Calculated properties

r2SCAN run on trigonal ordered Ge0.5Si0.5C in P3m1, neutral C-site vacancy (next to 4 Ge), 32-atom simulation cell, -1% equibiaxial strain parallel to (0001) (remark: doubtful) finished: total magnetization of the cell = 0.438 μ_B, largest single-site spin moment (m_max) = 0.138 μ_B
PBEsol run on monoclinic ordered Mg0.5Zn0.5O in Cm, Ni-for-Zn substitution (site 1 of 4), with 25% nickel finished: total magnetization of the cell = 2 μ_B, largest single-site spin moment (m_max) = 1.515 μ_B
PBE run on beta-Si3N4 in P63/m, C-for-N substitution (site 1 of 2), substitution level 1/16 finished: total magnetization of the cell = 1 μ_B, largest single-site spin moment (m_max) = 0.688 μ_B
LDA run on orthorhombic ZnSiO3 in Imm2, P-for-O substitution (site 3 of 4), substitution level 1/30 finished: total magnetization of the cell = 1 μ_B, largest single-site spin moment (m_max) = 0.274 μ_B
PBE run on tetragonal Ba2ZrTiO6 in P4mm, neutral H interstitial, 30 atoms per supercell (remark: doubtful) finished: total magnetization of the cell = 0.259 μ_B, largest single-site spin moment (m_max) = 0.101 μ_B
LDA run on In2AlP2As in P3m1, Ge substituting for Al, 1 in 4 (remark: doubtful) finished: total magnetization of the cell = 0.001 μ_B, largest single-site spin moment (m_max) = 0.000 μ_B
PBE+D3 run on trigonal ordered GaSe0.75S0.25 in P3m1, Zn-for-Ga substitution (site 3 of 4), substitution level 1/16 (remark: doubtful) finished: total magnetization of the cell = 0.500 μ_B, largest single-site spin moment (m_max) = 0.027 μ_B
PBE+D3 run on zincblende InAs, Ge-for-As substitution, with 25% germanium (remark: doubtful) finished: total magnetization of the cell = 0.342 μ_B, largest single-site spin moment (m_max) = 0.123 μ_B
PBE+D3(BJ) run on trigonal InGaAlN3 in P3m1, neutral N-site vacancy (next to 3 Ga and 1 In), 24 atoms per supercell (remark: doubtful) finished: total magnetization of the cell = 0.116 μ_B, largest single-site spin moment (m_max) = 0.010 μ_B
PBEsol run on Li2CrO4 in Cmcm, V substituting for Cr, 25% V finished: total magnetization of the cell = 0.983 μ_B, largest single-site spin moment (m_max) = 0.201 μ_B
PBE run on trigonal ordered Ge0.25Si0.75 in P3m1, As-for-Ge substitution, biaxial ε∥ = -1.5% on (0001), doping level 1/9 (remark: doubtful) finished: total magnetization of the cell = 0.022 μ_B, largest single-site spin moment (m_max) = 0.001 μ_B
PBEsol run on trigonal LaY3O6 in P3m1, Zr-for-Y substitution (site 1 of 3), substitution level 1/12 (remark: doubtful) finished: total magnetization of the cell = 0.354 μ_B, largest single-site spin moment (m_max) = 0.034 μ_B
r2SCAN run on monoclinic CuCrHfSe4 in P2/m, neutral Se self-interstitial, 28 atoms per supercell finished: total magnetization of the cell = 12 μ_B, largest single-site spin moment (m_max) = 3.060 μ_B
AM05 run on hexagonal Li3P in P63/mmc, Si substituting for P, under +2% of biaxial strain in the (0001) plane, 1 in 18 (remark: doubtful) finished: total magnetization of the cell = 0.469 μ_B, largest single-site spin moment (m_max) = 0.148 μ_B
optB88-vdW+U run on MnSbS3 in R-3, neutral S-on-Sb antisite, 30-atom cell (remark: doubtful) finished: total magnetization of the cell = 0.090 μ_B, largest single-site spin moment (m_max) = 3.930 μ_B
PBE run on orthorhombic GaAl5AsP5 in Pmm2, neutral P antisite on the Al site (next to 1 As and 3 P), 24 atoms per supercell (remark: doubtful) finished: total magnetization of the cell = 0.091 μ_B
r2SCAN run on Zn2SSe in P3m1, Al substituting for Zn (next to 1 S and 3 Se), 1 in 18 (remark: doubtful) finished: total magnetization of the cell = 0.498 μ_B, largest single-site spin moment (m_max) = 0.024 μ_B
LDA run on CdZn2S3 in R3, neutral Cd vacancy (site 2 of 2), 24-atom cell (remark: doubtful: the moment doesn't fit the electron count, so bands are partly filled on this k-mesh) finished: total magnetization of the cell = 1.413 μ_B, largest single-site spin moment (m_max) = 0.150 μ_B
PBEsol run on monoclinic In3Ga4AlP8 in Pm, Ru-for-Ga substitution (site 2 of 4), substitution level 1/8 (remark: doubtful: the moment doesn't fit the electron count, so bands are partly filled on this k-mesh) finished: total magnetization of the cell = 0.731 μ_B, largest single-site spin moment (m_max) = 0.299 μ_B
PBE run on Cs4TiGeCl12 in R-3m, neutral Cl vacancy (next to 1 Ti), 36-atom cell (remark: doubtful: the moment doesn't fit the electron count, so bands are partly filled on this k-mesh) finished: total magnetization of the cell = 0.547 μ_B, largest single-site spin moment (m_max) = 0.435 μ_B
PBEsol run on orthorhombic SiO2 in Ima2, N-for-O substitution (site 3 of 3), with 4.17% nitrogen finished: total magnetization of the cell = 1 μ_B, largest single-site spin moment (m_max) = 0.500 μ_B
r2SCAN run on tetragonal Sr2RuSnO6 in I4/m, Ga-for-Ru substitution, substitution level 1/4 finished: total magnetization of the cell = 7 μ_B, largest single-site spin moment (m_max) = 1.301 μ_B
WC run on CaS in F-43m, As substituting for S, 1 in 16 finished: total magnetization of the cell = 1 μ_B, largest single-site spin moment (m_max) = 0.261 μ_B
PBEsol run on trigonal In2AlN3 in P3m1, neutral N-site vacancy (site 6 of 6), 36 atoms per supercell (remark: doubtful) finished: total magnetization of the cell = 0.116 μ_B, largest single-site spin moment (m_max) = 0.006 μ_B